Task: estimate the PBEsol on HSE06 geometries result for a sulfur atom occupying a nitrogen lattice site in beta-silicon nitride (No. 176) (charge -2, spin 1/2, on the N site with 3 Si at a mean 1.74 Å, about C1 symmetry, nucleus: N with 3 Si at 1.71 to 1.80 Å, 1.8 Å from the atom with the most spin) (remark: this charge is never the stable one).
Answer: isotropic part of the nitrogen-14 hyperfine tensor 39.7 MHz, dipolar hyperfine coupling T of ¹⁴N (A∥ = A_iso + 2T) 2.78 MHz, ¹⁴N nuclear quadrupole coupling constant -2.22 MHz and integrated spin magnetization in the atom's Voronoi volume 0.070 electrons

Q: What does r²SCAN on HSE06 geometries give for interstitial H next to interstitial N in wurtzite AlN (P63mc) (charge +1, spin 1/2, about C1 symmetry, nucleus: N with 1 H at 1.03 Å, 1 N at 1.34 Å and 2 Al at 1.90 to 1.93 Å, part of the defect, 1.34 Å from the atom with the most spin) (remark: in a test radical the isotropic part was over 25% off the all-electron value)?
A: The isotropic part of the nitrogen-14 hyperfine tensor is 8.33 MHz and the dipolar hyperfine coupling T of ¹⁴N (A∥ = A_iso + 2T) is 11.5 MHz.

Task: estimate the PBEsol on HSE06 geometries result for interstitial Fe in wurtzite GaN (P63mc) (charge +3, spin 5/2, about C3v symmetry, nucleus: N with 4 Ga at 1.96 to 2.02 Å, 2.53 Å from the atom with the most spin, mean of 3 alike).
Answer: isotropic part of the nitrogen-14 hyperfine tensor 3.09 MHz, dipolar hyperfine coupling T of ¹⁴N (A∥ = A_iso + 2T) 1.06 MHz, ¹⁴N nuclear quadrupole coupling constant -0.75 MHz and integrated spin magnetization in the atom's Voronoi volume 0.088 electrons